Pd (001) bonded to TiSi (001) (FeB structure) by r²SCAN+rVV10 => interface spacing 1.44 Å
Mo (110) bonded to LaScO3 (001) (orthorhombic perovskite structure) by r²SCAN+rVV10 => interface spacing 1.57 Å
Ir(111) on YAlO3(001) (orthorhombic perovskite structure) by r²SCAN+rVV10 => interface spacing 2.00 Å
Pd(001) on MgSiN2(010) (β-NaFeO2 structure) by r²SCAN+rVV10 => interface spacing 1.59 Å
TiN(001) on SrVO3(110) (cubic perovskite structure) by r²SCAN+rVV10 => interface spacing 1.96 Å
In (101) bonded to Ga2O3 (0001) (corundum structure) by r²SCAN+rVV10 => interface spacing 2.10 Å
Ir(111) on Bi2O3(−101) (bismite structure) by r²SCAN+rVV10 => interface spacing 2.03 Å
NiAl (110) bonded to Hf-terminated SrHfO3 (010) (orthorhombic perovskite structure) by r²SCAN+rVV10 => interface spacing 2.21 Å
Cu (001) bonded to Nb2O5 (100) (B-type pentoxide structure) by r²SCAN+rVV10 => interface spacing 1.73 Å
Ag (111) bonded to SrO-terminated SrTiO3 (001) (cubic perovskite structure) by r²SCAN+rVV10 => interface spacing 2.68 Å
Pt (111) bonded to InTaO4 (010) (wolframite structure) by r²SCAN+rVV10 => interface spacing 2.08 Å
Rh (111) bonded to Sn-terminated CaSnO3 (010) (orthorhombic perovskite structure) by r²SCAN+rVV10 => interface spacing 1.84 Å